Calculated properties

[LAK] BaPbZr2O6 (No. 25), +3% biaxial (001) strain at constant perpendicular cell length: computed electronic band gap = 3.68 eV
[DFT (PBEsol)] Co2Cu (No. 164), (0001) biaxial strain, ε = +2%: volume = 11.0 Å3/atom